First-principles data

crystal, system, functional, remark, "infrared intensity (per cell, summed over both in-plane directions) [km/mol]"
α-cristobalite SiO2(101) slab bearing 4.9 single silanols (≡Si-OH) per square nanometer of surface, "band of the bend of OH bonded to Si (mixed with the Si-O stretch of OH bonded to Si; motion of the slab's own bonds; one mode per cell) at the reacting site before the step O-H* + SiH3(NiPr2) → O-SiH3* + HNiPr2, cell area 1.6 nm²", DFT (PBEsol), "not checked against measurements; rough, from few k-points", 110